Calculated properties

- La2Sn2O7 (Fd-3m), temperature: 300, grain: 20, mass of: La, mass: 175.0: Boltzmann equation in PET-MAD, on a structure that the potential relaxed and DFT didn't, with La's mass set to 175 wave-like tunneling fraction of κL at room temperature from the Boltzmann transport equation with a machine learning potential and one element's atomic mass altered 8.38 %, 4ph share of the total scattering rate of heat-carrying phonons at room temperature (phonon BTE with an ML potential, mass substitution on one element) 15.1 %, mean free path above which phonons carry half of the heat at room temperature (Boltzmann transport equation, machine-learned potential, altered mass for one element) 62.4 nm, a-axis lattice thermal conductivity at room temperature (BTE, machine-learned potential, atomic mass of one element modified) 5.56 W/mK, b-axis lattice thermal conductivity κ_lat at room temperature with mass substitution on one element (machine-learned interatomic potential, phonon BTE) 5.56 W/mK, MLIP-based κph parallel to c at room temperature from the Peierls–Boltzmann equation, with one element assigned a different atomic mass 5.56 W/mK
- zinc sulfide ZnS (F-43m), temperature: 300, mass of: S, mass: 74.9: Boltzmann equation in PET-MAD, on a structure that the potential relaxed and DFT didn't, with S's mass set to 74.9 wave-like tunneling fraction of κL at room temperature from the Boltzmann transport equation with a machine learning potential and one element's atomic mass altered 0.92 %, 4ph share of the total scattering rate of heat-carrying phonons at room temperature (phonon BTE with an ML potential, mass substitution on one element) 14.4 %, mean free path above which phonons carry half of the heat at room temperature (Boltzmann transport equation, machine-learned potential, altered mass for one element) 98.9 nm, a-axis lattice thermal conductivity at room temperature (BTE, machine-learned potential, atomic mass of one element modified) 25.92 W/mK, b-axis lattice thermal conductivity κ_lat at room temperature with mass substitution on one element (machine-learned interatomic potential, phonon BTE) 25.92 W/mK, MLIP-based κph parallel to c at room temperature from the Peierls–Boltzmann equation, with one element assigned a different atomic mass 25.92 W/mK
- Mg3P2O8 (P2_1/c), temperature: 300, mass of: Mg, mass: 55.9: Boltzmann equation in PET-MAD, on a structure that the potential relaxed and DFT didn't, with Mg's mass set to 55.9 wave-like tunneling fraction of κL at room temperature from the Boltzmann transport equation with a machine learning potential and one element's atomic mass altered 5.41 %, 4ph share of the total scattering rate of heat-carrying phonons at room temperature (phonon BTE with an ML potential, mass substitution on one element) 3.6 %, mean free path above which phonons carry half of the heat at room temperature (Boltzmann transport equation, machine-learned potential, altered mass for one element) 34.0 nm, a-axis lattice thermal conductivity at room temperature (BTE, machine-learned potential, atomic mass of one element modified) 5.27 W/mK, b-axis lattice thermal conductivity κ_lat at room temperature with mass substitution on one element (machine-learned interatomic potential, phonon BTE) 7.14 W/mK, MLIP-based κph parallel to c at room temperature from the Peierls–Boltzmann equation, with one element assigned a different atomic mass 5.65 W/mK
- indium molybdenum oxide In2MoO6 (P4_2/mnm), temperature: 300, mass of: Mo, mass: 127.6: Boltzmann equation in PET-MAD, on a structure that the potential relaxed and DFT didn't, with Mo's mass set to 127.6 wave-like tunneling fraction of κL at room temperature from the Boltzmann transport equation with a machine learning potential and one element's atomic mass altered 8.08 %, 4ph share of the total scattering rate of heat-carrying phonons at room temperature (phonon BTE with an ML potential, mass substitution on one element) 7.1 %, mean free path above which phonons carry half of the heat at room temperature (Boltzmann transport equation, machine-learned potential, altered mass for one element) 20.4 nm, a-axis lattice thermal conductivity at room temperature (BTE, machine-learned potential, atomic mass of one element modified) 9.06 W/mK, b-axis lattice thermal conductivity κ_lat at room temperature with mass substitution on one element (machine-learned interatomic potential, phonon BTE) 9.06 W/mK, MLIP-based κph parallel to c at room temperature from the Peierls–Boltzmann equation, with one element assigned a different atomic mass 7.65 W/mK
- lithium manganese vanadium oxide LiMnVO4 (Cmcm), temperature: 300, mass of: Li, mass: 63.5: Boltzmann equation in PET-OMat, on a structure that the potential relaxed and DFT didn't, with Li's mass set to 63.5 wave-like tunneling fraction of κL at room temperature from the Boltzmann transport equation with a machine learning potential and one element's atomic mass altered 14.60 %, 4ph share of the total scattering rate of heat-carrying phonons at room temperature (phonon BTE with an ML potential, mass substitution on one element) 12.8 %, mean free path above which phonons carry half of the heat at room temperature (Boltzmann transport equation, machine-learned potential, altered mass for one element) 13.4 nm, a-axis lattice thermal conductivity at room temperature (BTE, machine-learned potential, atomic mass of one element modified) 2.08 W/mK, b-axis lattice thermal conductivity κ_lat at room temperature with mass substitution on one element (machine-learned interatomic potential, phonon BTE) 3.01 W/mK, MLIP-based κph parallel to c at room temperature from the Peierls–Boltzmann equation, with one element assigned a different atomic mass 3.24 W/mK
- manganese tungsten oxide MnWO4 (P2/c), temperature: 300, mass of: W, mass: 96.0: Boltzmann equation in PET-OMat, on a structure that the potential relaxed and DFT didn't, with W's mass set to 96 wave-like tunneling fraction of κL at room temperature from the Boltzmann transport equation with a machine learning potential and one element's atomic mass altered 4.98 %, 4ph share of the total scattering rate of heat-carrying phonons at room temperature (phonon BTE with an ML potential, mass substitution on one element) 4.9 %, mean free path above which phonons carry half of the heat at room temperature (Boltzmann transport equation, machine-learned potential, altered mass for one element) 18.2 nm, a-axis lattice thermal conductivity at room temperature (BTE, machine-learned potential, atomic mass of one element modified) 5.02 W/mK, b-axis lattice thermal conductivity κ_lat at room temperature with mass substitution on one element (machine-learned interatomic potential, phonon BTE) 4.29 W/mK, MLIP-based κph parallel to c at room temperature from the Peierls–Boltzmann equation, with one element assigned a different atomic mass 7.87 W/mK
- magnesium phosphide MgP4 (P2_1/c), temperature: 300, mass of: Mg, mass: 112.4: Boltzmann equation in PET-MAD, on a structure that the potential relaxed and DFT didn't, with Mg's mass set to 112.4 wave-like tunneling fraction of κL at room temperature from the Boltzmann transport equation with a machine learning potential and one element's atomic mass altered 1.95 %, 4ph share of the total scattering rate of heat-carrying phonons at room temperature (phonon BTE with an ML potential, mass substitution on one element) 8.8 %, mean free path above which phonons carry half of the heat at room temperature (Boltzmann transport equation, machine-learned potential, altered mass for one element) 84.7 nm, a-axis lattice thermal conductivity at room temperature (BTE, machine-learned potential, atomic mass of one element modified) 4.42 W/mK, b-axis lattice thermal conductivity κ_lat at room temperature with mass substitution on one element (machine-learned interatomic potential, phonon BTE) 4.79 W/mK, MLIP-based κph parallel to c at room temperature from the Peierls–Boltzmann equation, with one element assigned a different atomic mass 4.49 W/mK